DFT results

## zinc-blende SiGe, point defect Co(Si), ordered alloy, total magnetic moment 2 μB for q = -1 and 3 μB for q = -2
r2SCAN meta-GGA results
remark: such values missed their lab check
full width at half maximum of the emission band at 0 K for electron capture at charge -1: 0.08 eV
full width at half maximum of the emission band at 0 K for hole capture at charge -2: 0.05 eV

## elemental silicon, S(Si)–N(i) complex, total magnetization (μB): 0 for q = +1, 1 for q = 0
r2SCAN meta-GGA results
remark: depends on the cell's size; such values missed their lab check
full width at half maximum of the emission band at 0 K for hole capture at charge 0: 0.06 eV

## β-trisilicon tetranitride (P63/m), point defect Si(i), total spin moment of 1 μB in the -3 charge state and 0 μB in the -4 charge state, with a metastable structure in the -3 charge state
r2SCAN meta-GGA results
remark: an unsure charge correction; such values missed their lab check
full width at half maximum of the emission band at 0 K for hole capture at charge -4: 0.58 eV

## gallium mononitride, Si(Ga)–V(N) complex, total spin moment of 1 μB in the +3 charge state and 0 μB in the +2 charge state, with a metastable structure in the +3 charge state
HISS results
remark: one charge is never the lowest (negative U); the pair isn't bound at some charges; such values missed their lab check
full width at half maximum of the emission band at 0 K for electron capture at charge +3: 0.46 eV

## monoclinic HfO2 (P21/c), Sn on Hf's site next to a vacancy of O, on the O site with 3 Hf neighbours at a mean 2.08 Å, net spin 0 μB at charge +2 and 1 μB at charge +1, in a metastable form at charge +1
HSE06 hybrid DFT results
remark: one charge is never the lowest (negative U); such values missed their lab check
full width at half maximum of the emission band at 0 K for electron capture at charge +2: 0.49 eV

## hafnium zirconate (Pc), point defect Pt(Hf), total spin moment of 0 μB in the -2 charge state and 1 μB in the -3 charge state, with a metastable structure in the -2 charge state
DD-r2SCAN results
remark: it has rearranged away from the named sites; one charge is never the lowest (negative U); the host also self-traps holes; such values missed their lab check
full width at half maximum of the emission band at 0 K for hole capture at charge -3: 0.53 eV

## alpha-Al2O3 (R-3c), P on O's site, net spin 0 μB at charge +3 and 1 μB at charge +2, in a metastable form at charge +2
r2SCAN meta-GGA results
remark: it has rearranged away from the named sites; one charge is never the lowest (negative U); such values missed their lab check
full width at half maximum of the emission band at 0 K for electron capture at charge +3: 0.55 eV
full width at half maximum of the emission band at 0 K for hole capture at charge +2: 0.56 eV

## 4H-carborundum, point defect W(i), total magnetization (μB): 1 for q = +3, 0 for q = +2
HISS results
remark: such values missed their lab check
full width at half maximum of the emission band at 0 K for electron capture at charge +3: 0.35 eV
full width at half maximum of the emission band at 0 K for hole capture at charge +2: 0.33 eV

## monoclinic gallium sesquioxide, point defect N(O), on O bonded to 3 Ga at 1.91 Å on average, magnetization 1 μB per cell at charge +4 and 0 μB per cell at charge +3
HISS results
remark: it has rearranged away from the named sites; the same atoms are lower as another defect; one charge is never the lowest (negative U); the spin is unsure; such values missed their lab check
full width at half maximum of the emission band at 0 K for electron capture at charge +4: 0.59 eV

## diamond (carbon), point defect Al(C), total magnetization (μB): 1 for q = 0, 0 for q = -1
HISS results
remark: such values missed their lab check
full width at half maximum of the emission band at 0 K for electron capture at charge 0: 0.47 eV
full width at half maximum of the emission band at 0 K for hole capture at charge -1: 0.41 eV

## aluminium nitride, point defect C(N), total spin moment of 0 μB in the +5 charge state and 1 μB in the +4 charge state, with a metastable structure in the +4 charge state
DD-r2SCAN results
remark: it has rearranged away from the named sites; an unsure charge correction; such values missed their lab check
full width at half maximum of the emission band at 0 K for electron capture at charge +5: 0.49 eV

## hafnon (hafnium(IV) silicate), point defect V(Si), total magnetization (μB): 2 for q = -2, 1 for q = -3
HSE06 hybrid DFT results
remark: one charge is never the lowest (negative U); the spin is unsure; such values missed their lab check
full width at half maximum of the emission band at 0 K for hole capture at charge -3: 0.48 eV

## hexagonal lanthanum sesquioxide (P-3m1), point defect V(O), O site with La coordination number 6 and average bond distance 2.73 Å, supercell moment 0 μB for charge +2, 1 μB for charge +1, metastable atomic arrangement for charge +2
HISS results
remark: the host also self-traps holes; such values missed their lab check
full width at half maximum of the emission band at 0 K for hole capture at charge +1: 0.40 eV

## gallium monoarsenide, point defect Hf(Ga), total magnetization (μB): 0 for q = +1, 1 for q = 0
HSE06 hybrid DFT results
remark: such values missed their lab check
full width at half maximum of the emission band at 0 K for hole capture at charge 0: 0.09 eV

## indium gallium zinc oxide (P2/m), point defect Se(O), with an ordered cation distribution, O site with local environment 2 Ga + 2 Zn, mean neighbour distance 2.03 Å, net spin moment 1 μB when the charge is +1 and 0 μB when it is 0, in a metastable geometry when it is 0
HISS results
remark: one charge is never the lowest (negative U); such values missed their lab check
full width at half maximum of the emission band at 0 K for electron capture at charge +1: 0.45 eV
full width at half maximum of the emission band at 0 K for hole capture at charge 0: 0.41 eV

## wurtzite ZnO (P63mc), Ag on Zn's site, net spin 2 μB at charge +1 and 1 μB at charge 0
HISS results
remark: such values missed their lab check
full width at half maximum of the emission band at 0 K for electron capture at charge +1: 0.37 eV

## monoclinic zirconium(IV) oxide (P21/c), point defect Re(Zr), total spin moment of 2 μB in the -1 charge state and 1 μB in the -2 charge state, with a metastable structure in the -1 charge state
DD-r2SCAN results
remark: one charge is never the lowest (negative U); the spin is unsure; the host also self-traps holes; such values missed their lab check
full width at half maximum of the emission band at 0 K for hole capture at charge -2: 0.48 eV

## alpha-quartz SiO2 (P3221), vacancy of O next to a vacancy of Si, net spin 1 μB at charge +1 and 0 μB at charge 0
DD-r2SCAN results
remark: one charge is never the lowest (negative U); such values missed their lab check
full width at half maximum of the emission band at 0 K for electron capture at charge +1: 0.78 eV

## rutile (titanium(IV) oxide), point defect Ag(Ti), total magnetization (μB): 0 for q = +1, 1 for q = 0
r2SCAN meta-GGA results
remark: the same atoms are lower as another defect; depends on the cell's size; such values missed their lab check
full width at half maximum of the emission band at 0 K for electron capture at charge +1: 0.54 eV